DFT results

monoclinic Y2Mo4O15(010) surface in P2_1/c, O-terminated, with O, O, Mo, O and O beneath, from the bulk band edges
functional: hybrid DFT (HSE06)
IP: 9.77 eV

Er6CoBr10 in P-1, (001) surface, ending in Br over Br and Br, from the bulk band edges
functional: r2SCAN+rVV10
remark: 4f levels left out
IP: 4.10 eV

monoclinic Ca2CoWO6(10-1) surface in P2_1/c, O-terminated, with O beneath, from the bulk band edges
functional: r2SCAN+U
IP: 6.38 eV

monoclinic CoAs2(010) surface in P2_1/c, As-terminated, with Co beneath, from the bulk band edges
functional: hybrid DFT (HSE06)
IP: 5.40 eV